Simulation summary

Formula & Method & Remark & Thermochemical threshold E_th(0 K) [eV] \\
\hline
gas-phase ion-pair formation e⁻ + ScH(iPr)2 → Sc(iPr)2⁺ (rearranged) + H⁻ + e⁻ & r²SCAN-D4//ωB97X-D3(BJ) & not checked against measurements & 7.22 \\